According to r²SCAN+rVV10, a 4-atom titanium nucleus on the clean GaN(10-10) surface (most stable structure located, not reacted with the substrate) (remark: this method missed its lab check; rests on an intact structure that is metastable against reacting with the surface; the program warned about an electronic state; the flat form isn't level) has an energy per atom relative to the bulk metal of 0.49 eV, a per-atom atomisation energy of the adsorbed cluster into gas-phase atoms, leaving the clean slab of 4.39 eV and an E_2 + E_2 − EN (adsorbed clusters, N the total number of atoms) of -0.67 eV. At the rev-vdW-DF2 level, a 2-atom Ni nanocluster on the (101) face of α-cristobalite SiO2 carrying 2.4 Me3SiO groups/nm² and 2.4 OH groups/nm² (most stable structure located, not reacted with the substrate) (remark: the same calculation in r2SCAN+rVV10 missed its lab check; an atom lies within the surface; rests on an intact structure that is metastable against reacting with the surface) shows an energy per atom relative to the bulk metal of 2.94 eV. According to r²SCAN+rVV10, a 2-atom Au cluster on TiN(111), with a full layer of F in the places of the next N (lowest form found, unreacted with the surface) (remark: this method missed its lab check; an idealized termination) has an energy per atom relative to the bulk metal of 2.33 eV and a per-atom atomisation energy of the adsorbed cluster into gas-phase atoms, leaving the clean slab of 1.49 eV.